Calculated properties

[LAK on r2SCAN geometries] amorphous In-Ga-Zn oxide (In:Ga:Zn = 3:1:2), Ga atom (bonded to 4 O; 3.74 Å from the defect) at an O vacancy with one H 2.0 Å away (charge -1; as H on metal; the missing O was bonded to 3 In; the metals nearest to the vacant site are In at 1.7 Å, In at 1.7 Å, In at 2.2 Å, Ga at 3.6 Å and Ga at 3.6 Å) (remark: such values missed their lab check; a learned potential made the glass; metals trap two of the electrons, and in HSE06 such forms are almost never as stable as charge +1; the sign means little, as η is near 1): gallium-71 quadrupolar coupling C_Q = 11.5 MHz
[r²SCAN] wurtzite aluminum nitride, boron-calcium pair (B_Al–Ca_Al), Cs-symmetric defect, net charge 0: shortest B–N bond length at the defect = 1.438 Å, total spin magnetic moment = 1 μ_B
[r²SCAN] zirconium orthosilicate (I4_1/amd, No. 141), substitutional nitrogen impurity at the oxygen site, spin state with total moment 1 μB for defect charge +2 and 0 μB for defect charge +1, metastable form of the defect at charge +2 (remark: one charge is never the lowest (negative U); the same atoms are lower as another defect; the spin is unsure; such energies were too low in their lab check): vertical emission energy for recombination of a conduction band electron with the defect in charge state +2 = 3.75 eV, optical ionization energy (vertical) for hole detrapping from charge +2 = 1.49 eV
[G0W0@r2SCAN + r2SCAN relaxation energies] Al7BN8 (Cm), interstitial Co, an ordered alloy (remark: a lower state may be missing; less sure for a partly filled d or f shell; the host's gap may be too narrow; not converged with the cell's size; not checked against measurements): acceptor level (0/-1) above Ev = 4.57 eV
[r²SCAN] amorphous Ti38B25N37 (remark: not checked against measurements; a learned potential made the glass): density = 4.27 g/cm³, rough bulk modulus = 180 GPa
[DD-PBE0 on HSE06 geometries] HZO (Pc, No. 7), lanthanum-yttrium pair (La_Hf–Y_Zr), polar orthorhombic phase, Hf and Zr in alternate (001) planes, charge -1, spin 1/2, about C1 symmetry, nucleus: La with 8 O at 2.22 to 3.07 Å, part of the defect, 4.71 Å from the atom with the most spin (remark: this charge is never the stable one; the defect's images may have set the spin's place; the isotropic part lacks core polarization): A_iso(¹³⁹La) = 28.5 MHz, anisotropic ¹³⁹La hyperfine coupling constant b (A∥ = a + 2b) = 18.9 MHz
[HSE] GaAlSb2 (P-4m2), W on Ga's site, an ordered alloy, with the pure elements as reservoirs (remark: a hybrid suits this metal reservoir poorly; not checked against measurements): E_form (EF at midgap) = 4.18 eV, favored charge state for the Fermi level at the gap center = 1 e, formation energy in the +1 charge state with the Fermi level at the valence band maximum = 3.64 eV, formation energy in the 0 charge state with the Fermi level at the valence band maximum = 4.27 eV, formation energy in the -1 charge state with the Fermi level at the valence band maximum = 5.25 eV
[r2SCAN+rVV10//rev-vdW-DF2] c-[C(CH3)(NCH3)N(CH3)Si]* → SiC(CH3)(NCH3)2* on Ni(111) (remark: the same calculation in rev-vdW-DF2 missed its lab check; a bond is so stretched that an adsorbate may be little more than its pieces; probably too high; only an estimate, as no saddle converged; further bonds break past the saddle): Ea from the adsorbed reactant = 1.20 eV
[r2SCAN+rVV10 on rev-vdW-DF2 geometries] clean monoclinic ZrO2(-111), ordered monolayer of the carboxylic acid C12H22O2 (R-COOH → RCOO* + H*, R = undec-10-enyl, H* on a surface anion), packing density 2.25 molecules/nm², 1 per supercell (remark: this kind of calculation missed its lab check; such changes were mostly too negative): coating-induced vacuum level shift without band bending = -1.13 eV
[r2SCAN + one-dimensional multiphonon theory with HSE06 coupling] α-aluminium oxide (R-3c, No. 167), carbon-vacancy pair (C_Al–V_O), net spin moment: 1 μB for charge +2, 0 μB for charge +1 (remark: one charge is never the lowest (negative U); a lower electronic state was found; one vibration describes it poorly; such values missed their lab check badly, and real capture can be far faster): hole-capture cross section of the +1 charge state at 300 K, direct multiphonon process = 1.1e-18 cm²
[r²SCAN] iron solute at the Σ11[1-10](113) symmetrical tilt grain boundary in face-centered cubic copper, 1 solute atom per 0.85 nm² (remark: only its sign was checked against measurements): solute-induced change in the work of separation per solute atom in the Rice-Wang model, lowest-energy site on either fracture surface (negative = embrittling) = -0.04 eV, ΔW_sep per unit area with the solute on its preferred fracture surface, at the most stable site = -0.01 J m-2
[HSE06 ΔSCF on r2SCAN geometries] In-Ga-Zn oxide (amorphous, 2:3:1 metal atomic ratio), In atom (neighbours O at 2.07, 2.08, 2.23, 2.23, 2.29 and 2.32 Å; nearest metal Ga at 3.00 Å; 2.61 Å from the defect) at interstitial H (charge +1; as a hydroxyl; nearest metals Ga at 2.5 Å, In at 2.6 Å, In at 2.6 Å, In at 2.8 Å and Zn at 3.2 Å) (remark: not checked against measurements; a learned potential made the glass; includes a lasting rearrangement of the glass; without the cell's charged background, about 0.2 eV higher per unit of positive charge): XPS chemical shift ΔEb of the In 3d level relative to its mean in the defect-free film = 0.10 eV
[HISS + one-dimensional multiphonon theory with HSE06 coupling] β-Ga2O3 (C2/m), Ta on Ga's site, on the Ga site with 6 O neighbours at a mean 2.00 Å, net spin 0 μB at charge +2 and 1 μB at charge +1 (remark: other routes probably dominate; near or past the s-wave limit, so it only shows fast capture; such values missed their lab check badly, and real capture can be far faster): electron capture cross section by direct multiphonon emission at 300 K for the defect in charge state +2 = 5e-13 cm²
[HSE] magnesia (Fm-3m, No. 225), substitutional mercury impurity at the magnesium site, charge +2, spin 1, about Oh symmetry, nucleus: O with 5 Mg at 2.13 to 2.16 Å and 1 Hg at 2.15 Å, 2.15 Å from the atom with the most spin, mean of 6 alike: a_iso(¹⁷O) = -18.7 MHz, electron–nuclear dipolar coupling constant T for ¹⁷O (A∥ = A_iso + 2T) = -21.1 MHz, CQ(¹⁷O) = -7.26 MHz, η_EFG = 0.00, Voronoi spin population of the atom = 0.243 electrons, s-projected spin magnetization within the atom's PAW sphere = 0.006 electrons
[r²SCAN] monoclinic-phase HfO2(010) between two Pt(111) electrodes, O atom (bonded to 4 Hf at 2.09 to 2.69 Å; 2.5 Å from the defect's centre; 4.3 Å into the monoclinic HfO2(010) from the electrode's outer plane) at interstitial F (1.9 Å into the monoclinic HfO2(010) from the electrode's outer plane) in a stack (remark: one small model of the interface): net atomic charge of O from Bader analysis of the ground state = -1.36 e, increase in electron population on the core-hole atom from states within about 1 eV of the Fermi energy = 0.00
[HSE06 (partly with r2SCAN force constants) + T-matrix and Boltzmann transport] beta-silicon nitride, substitutional hydrogen impurity at the nitrogen site, Wyckoff 2c N site on the threefold axis, charge state -2, H displaced off the site like an interstitial next to a vacancy, without free-carrier scattering, defect density 1×10^20 cm^-3, averaged over directions (remark: the same calculation in r2SCAN missed its lab check on dopants that give free carriers; this method makes the pure crystal's conductivity far too high; rough, as an atom is too loosely held to be harmonic): LTC at 300 K with the defect modelled solely by its mass difference ΔM = 191 W/(m·K)
[binary-encounter-Bethe (BEB) theory on G0W0 levels//ωB97X-D3(BJ)] gaseous Mo(NH2)4, name: tetraamidomolybdenum (remark: not checked against measurements): maximum total electron ionization cross section σ_max = 19.5 Å², electron ionization (EI) cross-section peak energy = 70 eV
[r2SCAN+rVV10] a-InGaZnO4 terminated by OH at an areal density of 6.9 nm⁻², loss peak (mostly the O-H stretch of hydrogen-bonded OH bonded to Ga and In) in the infrared difference spectrum (after less before, reacting groups only, field normal to the surface, 20 cm-1 line width) of the step O-H* + O-SiMe2(NMe2)* → (O)2SiMe2* + HNMe2 (earlier: SiMe2(NMe2)2 binds at O-H and loses NMe2 as HNMe2), supercell cross-section 1.2 nm² (remark: such values missed their lab check in r2SCAN+rVV10; one small patch, and a learned potential made the glass; the product may have lower forms): harmonic wavenumber = 2553 cm⁻¹
[PBEsol on rescaled r2SCAN geometries] PtAl2 (Fm-3m), free-standing 0.79 nm thick (100) film, 5 atomic layers, both faces Al-terminated (remark: not checked against measurements): per-atom excess energy E_exc vs. bulk (0 K, extra atoms vs. Al metal) = 0.387 eV per atom, excess energy per unit nominal surface area at 0 K with metallic aluminum as the reference for surplus atoms = 1.43 J m-2
[r²SCAN] amorphous indium-gallium oxide (3:1 In:Ga), O atom (bonded to 3 In and 1 Ga at 1.92 to 2.33 Å), defect-free, melt-quenched sample 6 (remark: such values missed their lab check; a learned potential made the glass; the sign means little, as η is near 1): C_Q(¹⁷O) = -1.37 MHz, quadrupolar asymmetry = 0.95
[ωB97M-V//ωB97X-D3(BJ)] gas-phase dissociative electron attachment e⁻ + Zr(NHtBu)(OMe)3 → Zr(NHtBu)(OMe)2 + OCH3⁻ (remark: not checked against measurements): thermodynamic energy threshold E_thr at 0 K = 3.38 eV
[scalar-relativistic r2SCAN] isolated neutral Hf–Hg atom pair, lowest unrestricted SCF solution located: number of unpaired electrons (nα − nβ) at r = 1 Å = 4, number of unpaired electrons (nα − nβ) at r = 1.1 Å = 4, number of unpaired electrons (nα − nβ) at r = 1.2 Å = 4, number of unpaired electrons (nα − nβ) at r = 1.3 Å = 4, number of unpaired electrons (nα − nβ) at r = 1.4 Å = 4, number of unpaired electrons (nα − nβ) at r = 1.5 Å = 4
[DD-PBE0] substitutional Cl on the O site in amorphous Ga-Zn-O (Ga:Zn = 1:2), parent site O, CN = 4: Ga 1.85 Å, Zn 2.01 Å, Zn 2.01 Å, Zn 2.10 Å, Fermi level: CBM, references: ½Cl2, ½O2 (remark: a learned potential made the glass; not checked against measurements; one site in one model; may include the glass's own relaxation; the ion has left its site, so it's more like an interstitial near a neutral vacancy): defect formation energy, q = -1 = 1.65 eV
[harmonic transition-state theory on r2SCAN+rVV10//rev-vdW-DF2] reaction MoO2(acac)2* + O* → MoO2(acac)* + CH3C(O)2CHC(CH3)O* on Mo(110) precovered with 4.6 O per nm², 1.75 nm² cell, acac: acetylacetonate (remark: the same calculation in rev-vdW-DF2 missed its lab check on clean surfaces' barriers; the barrier may be too high, as the path starts above the reactants' lowest state; the path may rise further; only an estimate, as no saddle converged; may be too fast, as any rise to the separated fragments isn't counted): log10 of the forward reaction rate per site in s⁻¹ at unit coverages and 200 °C = -18.5, log10 of the forward reaction rate per site in s⁻¹ at unit coverages and 300 °C = -12.9, log10 of the forward reaction rate per site in s⁻¹ at unit coverages and 400 °C = -9.0